According to r²SCAN-D4/SMD//B3LYP-D4, the aqueous cleavage of the Sb-O bond of Sb(OH)2-OSb(OH)2 (a cluster model of the native oxide of a III-V compound of Sb) by water (associative mechanism, in pure water, 3 extra water molecules treated explicitly) (remark: this method missed its lab check) has a ΔG‡(25 °C, largest rise from reactants or any earlier minimum) of 51.2 kJ/mol and a log10 of the pseudo-first-order Eyring rate constant per bond in s⁻¹ at 25 °C in pure water of 3.8. At the optB88-vdW//rev-vdW-DF2 level, the reaction cyclo[CH2CH2CH2CHCHCH]* → chd* + H* on Si-terminated tetragonal WSi2(112) (chd: 1,3-cyclohexadiene) (remark: not checked against measurements) shows a reaction energy for separately adsorbed reactants and products of -0.45 eV. At the transition-state theory on r²SCAN+rVV10 level, tricarbonyl(trimethylenemethane)ruthenium adsorbed on a full inhibitor layer of butanal (bound by butanal → C4H7O* + ½ H2; 3.8 per nm²), less one molecule per cell, on bare Ru(0001) surface (1.57 nm² supercell, gas pressure 10 Pa) (remark: not checked against measurements; with estimated vibrations) shows a log10 of the equilibrium fractional coverage by the intact molecule at 250 °C, ignoring reactions of -8.3. According to DD-r²SCAN, molybdenum incorporated on the hafnium sublattice (MoHf) in monoclinic HfO<sub>2</sub> (space group No. 14) (spin-polarized, total moment 2 μB at charge state 0 and 3 μB at charge state -1) (remark: the host also self-traps holes; from an extrapolated curve; such barriers missed their lab check, and real ones can be far lower) has a classical barrier for hole capture at charge state -1 (configuration-coordinate diagram) of 2.21 eV. According to r²SCAN+rVV10, a Hf atom (in Cl2Hf; bonded to 2 Cl, and to 4 N of the surface) of the adsorbed product of the step N-H* + N-HfCl3* → (N)2HfCl2* + HCl (earlier: HfCl4 binds at N-H and loses Cl as HCl) on β-Si3N4(0001) with 6.0 NH2 and 6.0 NH per nm² (coverage 0.67 per nm²) (remark: the product may have lower forms) has a minimum Hf–Cl bond length of 2.43 Å, a largest bonded Hf–Cl distance of 2.44 Å, a shortest adsorbate–surface Hf–N distance of 2.05 Å, a length of the longest bond from hafnium to surface nitrogen of 2.53 Å and a height above the topmost non-hydrogen atom of the adsorbate-free surface of 0.5 Å. According to DFT-r2SCAN, sulfur in an interstitial position (S<sub>i</sub>) in TiAl (space group No. 123) (energetically preferred site, S with 4 Ti and 2 Al neighbors) (remark: run without spin, though r2SCAN would give the crystal moments; rough, from a coarse k-mesh) has a relaxation volume of 20.5 Å3. At the ωB97M-V//ωB97X-D3(BJ) level, the gas-phase reaction IrO<sub>2</sub>H<sub>2</sub>⁻ → IrO<sub>2</sub>H + H⁻ (remark: not checked against measurements; a ground state's spin is unsure) shows a dissociation energy at 0 K of 2.99 eV. According to LAK on r²SCAN geometries, an O atom (bonded to 2 Ga and 1 Zn; to 2 In, 1 Ga and 1 Zn without the defect; 3.60 Å from the defect) at an O vacancy holding one H (charge -1; as H on metal; the missing O was bonded to 2 In and 1 Ga; nearest metals In at 1.9 Å, Ga at 2.1 Å, In at 2.3 Å, Zn at 2.7 Å and Zn at 3.2 Å) in amorphous mixed oxide of indium, gallium and zinc in the atomic proportions 2:1:1 (remark: such values missed their lab check; a learned potential made the glass; it may ionize in a larger cell; metals trap two of the electrons, and in HSE06 such forms are almost never as stable as charge +1; the sign means little, as η is near 1) has a ¹⁷O NMR quadrupolar coupling parameter C_Q of 3.67 MHz. At the rev-vdW-DF2//r²SCAN+rVV10 level, the reaction HfCp(NMe2)3 → Hf(C5H5)(NMe2)2* + NMe2* (HfCp(NMe2)3 = (cyclopentadienyl)tris(dimethylamido)hafnium) on amorphous MoO<sub>3</sub> with 4.1 × 10¹⁴ OH/cm² (model of Mo native oxide) (supercell area of 1.46 nm²) (remark: not checked against measurements; one patch of a glass that a learned potential made) shows an energy of the adsorbed products relative to the separated reactants, with surface annealing of -1.77 eV. According to HISS, an As dangling bond (backed by one Al, one Ga and one In) with added H near the interface of Al2O3 on As-terminated In0.5Ga0.5As(001) (interface 1 (Al<sub>2</sub>O<sub>3</sub> on the upper As-terminated In<sub>0.5</sub>Ga<sub>0.5</sub>As(001) face), 1.1 Å into the In<sub>0.5</sub>Ga<sub>0.5</sub>As) (remark: one site in one model; shallow levels aren't counted; a lower structure may be missing) has a charge state stable throughout the band gap of In<sub>0.5</sub>Ga<sub>0.5</sub>As of 0.00 e. According to ωB97X-D3(BJ), gaseous GeH(OMe)3⁺ (doublet, cation of: trimethoxygermane) has a Hirshfeld charge on Ge of 0.68 e, a Hirshfeld partial charge on the terminal hydrogen bound to the central germanium of 0.02 e, a min. Hirshfeld charge, single OCH3 ligand of -0.04 e, a maximum Hirshfeld group charge q(OMe) of an individual methoxo ligand of 0.39 e, a Hirshfeld spin population on the Ge atom of 0.02 and a Hirshfeld spin population of the monatomic H ligand on the central Ge of 0.00. According to r²SCAN ΔSCF, the magnesium-fluorine pair (MgAl–FO) in α-Al<sub>2</sub>O<sub>3</sub> (charge 0, atom: Mg with 5 O at 1.93 to 2.07 Å and 1 F at 1.98 Å, part of the defect) (remark: such values missed their lab check, which had only other elements; the frozen core may make Mg's shifts 10 to 20% too large) has a Mg 2p core-level shift with respect to Mg_Al in the -1 charge state of 0.85 eV, an initial-state component of the Mg 2p XPS chemical shift, referenced to magnesium substituting for aluminum in the -1 charge state of 0.80 eV and a core-hole screening contribution to the Mg 2p binding-energy shift with respect to substitutional Mg_Al with charge -1 of 0.05 eV. At the PBE0-D3(BJ) level, gaseous SnH2(CO) shows a R(Sn-H), central atom-ligand of 1.771 Å, a R(Sn-C), central atom-ligand of 2.317 Å, a q<sub>IAO</sub> of the central Sn of 0.17 e and an atoms-in-molecules (AIM) charge of the central Sn atom of 0.84 e. According to r²SCAN+rVV10, the band of the umbrella of CH3 bonded to N (4 modes per cell) at the reacting site after the step Hf(NEtMe)4 → Hf(NEtMe)3* + NEtMe* on clean (100) face of silicon with p(2×2)-ordered buckled dimers (simulation cell of 1.2 nm²) (remark: not checked against measurements; this method's intensities are noisy on Si and Ge, and weak ones by twofold or more; the product may have lower forms) has an I<sub>IR</sub> per cell (E ⊥ surface) of 1.4 km/mol. According to HSE06 ΔSCF on r²SCAN geometries, an O atom (of a hydroxyl; neighbours Ga at 1.83 Å (which has 4 O), Zn at 2.00 Å (4 O); H at 1.035 Å; 1.04 Å from the defect) at interstitial H (charge +1; as a hydroxyl; nearest metals Ga at 2.3 Å, Zn at 2.3 Å, Ga at 2.4 Å, Ga at 2.6 Å and Zn at 2.8 Å) in a-Ga-Zn-O (cation ratio Ga:Zn = 1:1) (remark: a learned potential made the glass; without the cell's charged background, about 0.2 eV higher per unit of positive charge) has an O 1s chemical shift in binding energy, referenced to the average of all O sites in the defect-free film of 1.08 eV. At the rev-vdW-DF2 level, solid Sc(C8H16B)(C5HMe4)2 (C8H16B has SMILES [BH2-]1C2CCCC1CCC2, C5HMe4 has SMILES Cc1c(C)c(C)[cH-]c1C) (molecular solid, space group P-1, 4 f.u. per primitive cell, ordered approximation to the disordered crystal) shows a crystal density of 1.164 g/cm³.